First-principles data

Compound	Symmetry	Functional	Result
LuScO2	R-3m	r2SCAN meta-GGA	C44 57.06 GPa; ν_H 0.297; longitudinal sound velocity v_l (polycrystalline) 5.678 km/s; transverse sound velocity v_t of the polycrystalline aggregate 3.049 km/s; elastic Debye temperature θ_D 403.4 K
HfZr4TaN6	P3m1	PET-MAD-S 1.6 (machine-learned potential)	C44 150.4 GPa; ν_H 0.200; longitudinal sound velocity v_l (polycrystalline) 6.936 km/s; transverse sound velocity v_t of the polycrystalline aggregate 4.248 km/s; elastic Debye temperature θ_D 615.5 K
MgLuCu2	Fm-3m	DFT (PBEsol)	C44 38.08 GPa; ν_H 0.330; longitudinal sound velocity v_l (polycrystalline) 3.954 km/s; transverse sound velocity v_t of the polycrystalline aggregate 1.991 km/s; elastic Debye temperature θ_D 259.3 K
TiMo2CN2	P3m1	PET-OMat-S (machine-learned potential)	C44 154.9 GPa; ν_H 0.251; longitudinal sound velocity v_l (polycrystalline) 8.440 km/s; transverse sound velocity v_t of the polycrystalline aggregate 4.868 km/s; elastic Debye temperature θ_D 742.6 K
Al3NPAs	P3m1	DFT (PBEsol)	C44 37.29 GPa; ν_H 0.322; Vickers hardness (empirical model) 5.762 GPa; longitudinal sound velocity v_l (polycrystalline) 6.777 km/s; transverse sound velocity v_t of the polycrystalline aggregate 3.472 km/s; elastic Debye temperature θ_D 445.5 K
Y2ZnGeO6	R-3	SevenNet-0 (machine-learned potential)	C44 42.36 GPa; ν_H 0.332; longitudinal sound velocity v_l (polycrystalline) 5.940 km/s; transverse sound velocity v_t of the polycrystalline aggregate 2.977 km/s; elastic Debye temperature θ_D 438.0 K
defect chalcopyrite HgAl2Se4	I-4	PET-OMAD-S (machine-learned potential)	C44 27.94 GPa; ω_max(Γ) of the simulation cell 369.9 1/cm; ν_H 0.268; longitudinal sound velocity v_l (polycrystalline) 3.393 km/s; transverse sound velocity v_t of the polycrystalline aggregate 1.911 km/s; elastic Debye temperature θ_D 215.7 K
Ta2CuAl	I4/mmm	SevenNet-l3i5 (machine-learned potential)	C44 74.85 GPa; ν_H 0.371